Calculated properties

When Cu2LiTlBr4 in I222 is calculated with HSEsol, the mean electron mass is 0.54 m_e.
When AlScYN3 in P3m1 (uniaxial strain ∥ [0001]: +2%, transverse dimensions constant) is calculated with LAK, the mean electron mass is 0.34 m_e.
When CdPbSeTe in P3m1 is calculated with LAK, the mean electron mass is 0.27 m_e.
We ran N12 on Mg3AsCl3 in Pm-3m and found that its mean electron mass is 0.35 m_e.
When Ba2CaB2O6 in R-3m is calculated with AM05, the mean electron mass is 0.51 m_e.
We ran DFT (PBEsol) on In3GaAlP5 in Cm and found that its mean electron mass is 0.09 m_e.
When HfSe2IBr in C2 is calculated with r2SCAN+D3(BJ), the mean electron mass is 0.69 m_e.
When ZnMg3Se4 in P-43m is calculated with r2SCAN meta-GGA, the mean electron mass is 0.20 m_e.
When In8P7As in P3m1 is calculated with rMS-RPBEl, the mean electron mass is 0.06 m_e.
When MgCs2I2Br2 in I4/mmm is calculated with DFT (PBEsol), the mean electron mass is 0.37 m_e.
When CuAuCs2Se2 in C2/m is calculated with TASK, the mean electron mass is 0.42 m_e.
When BaGe2O5 in C2/c is calculated with DFT (PBEsol), the mean electron mass is 0.34 m_e.